Simulation summary

Compound & Space group & System & Method & Work function φ [eV] \\
\hline
Sc4ZnAl3 intermetallic & R-3m, rhombohedral & (10-10) facet & r²SCAN & 3.6 \\
Fe8Ni intermetallic & I4/mmm, tetragonal & (310) facet & r²SCAN & 4.0 \\
Sr2Pd5Sb3 (strontium palladium antimonide) & Ibam, orthorhombic & (011) facet & r²SCAN & 4.0 \\
Na3Cd11 & Immm & (001) surface & r2SCAN+rVV10 & 3.4 \\
CaAg intermetallic & Cmcm, orthorhombic & (111) facet & r2SCAN+rVV10 & 3.2 \\
LaSnO & P4/nmm & (201) surface & r2SCAN+rVV10 & 2.7 \\
V6CoNi intermetallic & Pm-3, cubic & (210) facet, treated as non-magnetic & r²SCAN & 4.2 \\
Ba3CaSi8 & R32 & (10-10) surface & r²SCAN & 3.3 \\